Computed values

Within r2SCAN ΔSCF, amorphous-phase InGaZnO4 (pristine, quenched model 6) (remark: such values missed their lab check; a learned potential made the glass) is found to have a Δ[EB(O 1s) − EB(In 3d)] (mean binding energies, relative to crystalline In2O3) of 0.17 eV, an offset of the mean oxygen 1s minus gallium 2p binding-energy difference from the crystalline beta-Ga2O3 value of -0.24 eV and a Δ[EB(O 1s) − EB(Zn 2p)] (mean binding energies, relative to crystalline ZnO) of -0.40 eV.

Within HSE06 ΔSCF on r2SCAN geometries, amorphous In-Zn-O with In:Zn = 2:1 (pristine, quenched model 2) (remark: such values missed their lab check; a learned potential made the glass) is found to have a Δ[EB(O 1s) − EB(In 3d)] (mean binding energies, relative to crystalline In2O3) of -0.15 eV and a Δ[EB(O 1s) − EB(Zn 2p)] (mean binding energies, relative to crystalline ZnO) of -0.46 eV.

Within HSE06 ΔSCF on r2SCAN geometries, the amorphous phase of In-Ga-Zn-O with 2:1:1 cation stoichiometry (pristine, quenched model 1) (remark: such values missed their lab check; a learned potential made the glass) is found to have a Δ[EB(O 1s) − EB(In 3d)] (mean binding energies, relative to crystalline In2O3) of -0.03 eV, an offset of the mean oxygen 1s minus gallium 2p binding-energy difference from the crystalline beta-Ga2O3 value of -0.30 eV and a Δ[EB(O 1s) − EB(Zn 2p)] (mean binding energies, relative to crystalline ZnO) of -0.43 eV.

the amorphous phase of In-Ga-Zn-O with 5:1:6 cation stoichiometry (pristine, quenched model 3) was studied in r2SCAN ΔSCF (remark: such values missed their lab check; a learned potential made the glass), where its Δ[EB(O 1s) − EB(In 3d)] (mean binding energies, relative to crystalline In2O3) equals -0.05 eV, its offset of the mean oxygen 1s minus gallium 2p binding-energy difference from the crystalline beta-Ga2O3 value equals -0.44 eV and its Δ[EB(O 1s) − EB(Zn 2p)] (mean binding energies, relative to crystalline ZnO) equals -0.36 eV.

the amorphous phase of In-Ga-Zn-O with 2:1:2 cation stoichiometry (pristine, quenched model 3) was studied in LAK ΔSCF on r2SCAN geometries (remark: such values missed their lab check; a learned potential made the glass), where its Δ[EB(O 1s) − EB(In 3d)] (mean binding energies, relative to crystalline In2O3) equals 0.05 eV, its offset of the mean oxygen 1s minus gallium 2p binding-energy difference from the crystalline beta-Ga2O3 value equals -0.26 eV and its Δ[EB(O 1s) − EB(Zn 2p)] (mean binding energies, relative to crystalline ZnO) equals -0.33 eV.

the amorphous phase of In-Ga-Zn-O with 4:2:3 cation stoichiometry (pristine, quenched model 5) was studied in r2SCAN ΔSCF (remark: such values missed their lab check; a learned potential made the glass), where its Δ[EB(O 1s) − EB(In 3d)] (mean binding energies, relative to crystalline In2O3) equals 0.11 eV, its offset of the mean oxygen 1s minus gallium 2p binding-energy difference from the crystalline beta-Ga2O3 value equals -0.31 eV and its Δ[EB(O 1s) − EB(Zn 2p)] (mean binding energies, relative to crystalline ZnO) equals -0.39 eV.

the amorphous phase of In-Ga-Zn-O with 1:4:1 cation stoichiometry (pristine, quenched model 1) was studied in r2SCAN ΔSCF (remark: such values missed their lab check; a learned potential made the glass), where its Δ[EB(O 1s) − EB(In 3d)] (mean binding energies, relative to crystalline In2O3) equals 0.25 eV, its offset of the mean oxygen 1s minus gallium 2p binding-energy difference from the crystalline beta-Ga2O3 value equals -0.14 eV and its Δ[EB(O 1s) − EB(Zn 2p)] (mean binding energies, relative to crystalline ZnO) equals -0.33 eV.

amorphous In-Ga-O with In:Ga = 2:1 (pristine, quenched model 2) was studied in r2SCAN ΔSCF (remark: such values missed their lab check; a learned potential made the glass), where its Δ[EB(O 1s) − EB(In 3d)] (mean binding energies, relative to crystalline In2O3) equals -0.02 eV and its offset of the mean oxygen 1s minus gallium 2p binding-energy difference from the crystalline beta-Ga2O3 value equals -0.40 eV.

Within HSE06 ΔSCF on r2SCAN geometries, the amorphous phase of In-Ga-Zn-O with 4:1:1 cation stoichiometry (pristine, quenched model 2) (remark: such values missed their lab check; a learned potential made the glass) is found to have a Δ[EB(O 1s) − EB(In 3d)] (mean binding energies, relative to crystalline In2O3) of 0.12 eV, an offset of the mean oxygen 1s minus gallium 2p binding-energy difference from the crystalline beta-Ga2O3 value of -0.31 eV and a Δ[EB(O 1s) − EB(Zn 2p)] (mean binding energies, relative to crystalline ZnO) of -0.44 eV.

amorphous In-Zn-O with In:Zn = 1:5 (pristine, quenched model 2) was studied in HSE06 ΔSCF on r2SCAN geometries (remark: such values missed their lab check; a learned potential made the glass), where its Δ[EB(O 1s) − EB(In 3d)] (mean binding energies, relative to crystalline In2O3) equals -0.16 eV and its Δ[EB(O 1s) − EB(Zn 2p)] (mean binding energies, relative to crystalline ZnO) equals -0.43 eV.

Within r2SCAN ΔSCF, amorphous In-Ga-Zn oxide (In:Ga:Zn = 3:1:2) (defect-free, quenched sample 4) (remark: such values missed their lab check; a learned potential made the glass) is found to have a Δ[EB(O 1s) − EB(In 3d)] (mean binding energies, relative to crystalline In2O3) of 0.05 eV, an offset of the mean oxygen 1s minus gallium 2p binding-energy difference from the crystalline beta-Ga2O3 value of -0.30 eV and a Δ[EB(O 1s) − EB(Zn 2p)] (mean binding energies, relative to crystalline ZnO) of -0.43 eV.

amorphous In-Ga-Zn oxide (In:Ga:Zn = 2:2:1) (defect-free, quenched sample 7) was studied in LAK ΔSCF on r2SCAN geometries (remark: such values missed their lab check; a learned potential made the glass), where its Δ[EB(O 1s) − EB(In 3d)] (mean binding energies, relative to crystalline In2O3) equals 0.06 eV, its offset of the mean oxygen 1s minus gallium 2p binding-energy difference from the crystalline beta-Ga2O3 value equals -0.29 eV and its Δ[EB(O 1s) − EB(Zn 2p)] (mean binding energies, relative to crystalline ZnO) equals -0.27 eV.

amorphous In-Ga-O with In:Ga = 3:1 (pristine, quenched model 4) was studied in r2SCAN ΔSCF (remark: such values missed their lab check; a learned potential made the glass), where its Δ[EB(O 1s) − EB(In 3d)] (mean binding energies, relative to crystalline In2O3) equals -0.02 eV and its offset of the mean oxygen 1s minus gallium 2p binding-energy difference from the crystalline beta-Ga2O3 value equals -0.34 eV.

Within HSE06 ΔSCF on r2SCAN geometries, amorphous In-Zn-O with In:Zn = 1:1 (pristine, quenched model 1) (remark: such values missed their lab check; a learned potential made the glass) is found to have a Δ[EB(O 1s) − EB(In 3d)] (mean binding energies, relative to crystalline In2O3) of -0.01 eV and a Δ[EB(O 1s) − EB(Zn 2p)] (mean binding energies, relative to crystalline ZnO) of -0.53 eV.

amorphous In-Ga oxide (In:Ga = 1:5) (defect-free, quenched sample 2) was studied in HSE06 ΔSCF on r2SCAN geometries (remark: such values missed their lab check; a learned potential made the glass), where its Δ[EB(O 1s) − EB(In 3d)] (mean binding energies, relative to crystalline In2O3) equals 0.26 eV and its offset of the mean oxygen 1s minus gallium 2p binding-energy difference from the crystalline beta-Ga2O3 value equals -0.15 eV.

the amorphous phase of In-Ga-Zn-O with 1:2:1 cation stoichiometry (pristine, quenched model 3) was studied in HSE06 ΔSCF on r2SCAN geometries (remark: such values missed their lab check; a learned potential made the glass), where its Δ[EB(O 1s) − EB(In 3d)] (mean binding energies, relative to crystalline In2O3) equals 0.17 eV, its offset of the mean oxygen 1s minus gallium 2p binding-energy difference from the crystalline beta-Ga2O3 value equals -0.27 eV and its Δ[EB(O 1s) − EB(Zn 2p)] (mean binding energies, relative to crystalline ZnO) equals -0.13 eV.